Within r2SCAN+U, SrAg2FeF8 [P2/m, No. 10] is found to have a formation energy relative to the convex hull of 59 meV per atom and a mass per unit volume of 4.95 g/cc.

La3Au2Zn2Ge4 [Immm, No. 71] was studied in r2SCAN meta-GGA, where its number of 3d electrons per zinc atom in filled states equals 9.9, its Zn 3d-band center vs. E_F (occupied states) equals -7.94 eV, its number of 4s electrons per germanium atom in filled states equals 1.4, its Ge 4s-band center vs. E_F (occupied states) equals -9.06 eV, its number of 4p electrons per germanium atom in filled states equals 3.3 and its Ge 4p-band center vs. E_F (occupied states) equals -3.09 eV.

Within r2SCAN+rVV10 shifted to the HSE06 gap, Ba3Al3As5 [R-3c, No. 167] is found to have a calculated absorption onset energy minus bandgap of 0.10 eV, an E_onset (direct absorption, α = 10/μm) of 2.53 eV, a direct optical absorption coefficient α at λ = 589 nm of 1.3 per μm and an ideal solar cell efficiency for a 0.5 μm thick absorber with direct absorption only of 20.5 %.

Within r2SCAN+rVV10, C8H24Cl4N2Pd [P42/mnm, No. 136] is found to have a closest H–C contact distance of 1.09 Å, a closest N–C contact distance of 1.49 Å and a closest Pd–Cl contact distance of 2.31 Å.